DFT results

crystal; symmetry; method; volume per atom [Å³ per atom]
Sc2PbSnO6; P4/mmm; DFT-PBE; 13.7